First-principles data

Within r2SCAN, BaRhTeO6 (11-20) in No. 149 (5.2 Å thick) is found to have an electron affinity of 5.1 eV.